Calculated properties

Within DFT (PBEsol), Fe4IrNiGe2 (P-4m2) is found to have an energy of formation of -0.1 eV per atom. Within rVV10, C20H13Br2N (P-1) is found to have an energy of formation of -0.1 eV per atom. Within HSE06 hybrid DFT, AlIr2Mn2Ti2Ge (P-4m2) is found to have an energy of formation of -0.5 eV per atom. Mn2Zr2CSi2 (I4/mmm) was studied in r2SCAN meta-GGA (remark: doubtful), where its energy of formation equals -0.6 eV per atom. LaH2Br (R-3m) was studied in PBEsol+D3(BJ), where its energy of formation equals -1.3 eV per atom. Within HSE06 hybrid DFT, GaRh3C (Pm-3m) is found to have an energy of formation of -0.3 eV per atom. Within HSE06 hybrid DFT, SnCaTeO6 (P312) is found to have an energy of formation of -1.9 eV per atom. Sn6Ge5Si5 (P3m1) was studied in PET-OMat-S+D3(BJ) (machine-learned potential), where its energy of formation equals 0.1 eV per atom. Within HSE06 hybrid DFT, Al2Li2SeS3 (Amm2) (P1 site ordering, fraction of unlike pairs = 50%) is found to have an energy of formation of -1.2 eV per atom. Within r2SCAN meta-GGA, V4Ta3 (I4/mmm) is found to have an energy of formation of 0.0 eV per atom. Within MACE-MPA-0 (machine-learned potential), Pt2Rb3CsSb4 (Amm2) is found to have an energy of formation of -0.5 eV per atom. Within HSE06 hybrid DFT, Pt3Mg5 (Cmmm) (remark: doubtful: it includes the strain energy of another functional's geometry) is found to have an energy of formation of -0.8 eV per atom. GaMg2BaO4F (I4/mcm) was studied in HSE06 hybrid DFT, where its energy of formation equals -2.6 eV per atom. Within r2SCAN+rVV10, Sn7Ge5 (Cm) (remark: doubtful: it includes the strain energy of another functional's geometry) is found to have an energy of formation of 0.2 eV per atom. AlInY2N4 (C2/m) was studied in PET-OMat-S+D3(BJ) (machine-learned potential), where its energy of formation equals -1.2 eV per atom. GaZnNO (Pca2_1) was studied in DFT (PBEsol), where its energy of formation equals -1.1 eV per atom. Within SevenNet-0 (machine-learned potential), Al4ZnSb4S (R3m) is found to have an energy of formation of -0.3 eV per atom. Ga3Al5P4As4 (Cm) was studied in PET-MAD-S 1.6 (machine-learned potential), where its energy of formation equals -0.4 eV per atom. Within r2SCAN+D3(BJ), C7H8N4Te (P2_1) is found to have an energy of formation of 0.0 eV per atom. Within rMS-RPBEl, In5MnLa (P4/mmm) (remark: doubtful: it includes the strain energy of another functional's geometry) is found to have an energy of formation of -0.3 eV per atom. arsenic monosulfide (P6_3mc) was studied in SCAN+rVV10, where its energy of formation equals 0.4 eV per atom. In experiments on As4S4 (P21/c), the formation enthalpy is -138.1 kJ/mol (298 K). KLaSeTe (R3m) was studied in TPSS, where its energy of formation equals -1.7 eV per atom. BiPtS (P2_13) was studied in BEEF-vdW, where its energy of formation equals -0.3 eV per atom. Within DFT (PBEsol), Li2MgI4 (Imma) is found to have an energy of formation of -1.3 eV per atom.